{"formula": "Si", "sg": "Fd-3m", "case": "ordered alloy formed by replacing 1 out of every 16 Si atoms with Al, neutral Si15Al cell of symmetry F-43m", "xc": "GGA-PBEsol", "mean a-axis lattice parameter in terms of the host cell [Å]": 5.467}